Simulation summary

| crystal | symmetry | system | functional | volume [Å³ per atom] |
|---|---|---|---|---|
| W5Te8 | C2/m | -1.5% uniaxial strain along [001] | r²SCAN | 23.9 |
| SnGe₂ | C222₁, orthorhombic | - | SevenNet-0 (machine-learned potential) | 24.1 |